Calculated properties

r2SCAN predicts that NaSr3SiS3 (Pban) (gap: HSE06, wavelength: 589, thickness: 500) has a calculated Kane energy parameter of the lowest vertical band-to-band transition of 0.69 eV.
r2SCAN predicts that a (110) slab of Cd2Nb2O7 (Ima2) (remark: may be polar) has a specific surface energy of 1.8 J/m².
r2SCAN gives chalcopyrite AgGaSe2 a shear elastic modulus of 17 GPa and an E of 47 GPa.
r2SCAN gives a (11-20) slab of Sc3AlO6 (R-3) a specific surface energy of 1.6 J/m².
r2SCAN predicts that the (100) surface of Cr3Se4 (Fd-3m) has a specific surface energy of 0.6 J/m².
r²SCAN+rVV10 predicts that Al4Ge9SiO26 (P1) has a magnetization M of 0.0 Bohr magnetons per atom.
r2SCAN gives Co3Ge (Cmcm) a bulk elastic modulus of 193 GPa.
HSE06 predicts that CaY2Be2Si2O10 (P2_1/c) has a calculated smallest direct band-gap energy Eg,dir of 6.93 eV.
r2SCAN gives Mn5Pd2 (Immm) a formation energy per atom of -0.3 eV atom⁻¹.
r2SCAN predicts that K2SrTaO4F (Cmcm) has a mass density of 4.14 g cm⁻³ and an atomisation energy per atom of 5.57 eV atom⁻¹.
r²SCAN+rVV10 predicts that MgSe (P2/m) has a volume of 23 A^3/atom.
r2SCAN predicts that BaCdO (P4/nmm) has a shear elastic modulus of 25 GPa and an E of 66 GPa.
PBEsol gives a (21-31) slab of CaRh3Zn2 (P6/mmm) a specific surface energy of 1.6 J/m².
r2SCAN gives a (20-21) slab of HfTiTaC2N (P6_3mc) a specific surface energy of 2.6 J/m².
r2SCAN predicts that Sr4AgTe5 (I4/m) has a magnetization M of 0.0 Bohr magnetons per atom.
r2SCAN gives Sc2CO (R-3m) a mass density of 4.09 g cm⁻³, an E_compound − E_competing phases of 20 meV atom⁻¹, an atomisation energy per atom of 6.75 eV atom⁻¹ and a Fermi-level density of states of 0.02 per eV per atom.